S substituting for Cu at the (211) twin boundary in θ-CuAl2, solute coverage of 1.36 nm⁻²; RPBE (remark: not checked against measurements; may include another fault beside the boundary); segregation energy from the same sort of site in bulk CuAl2 (negative if bound) at the most stable site: -0.69 eV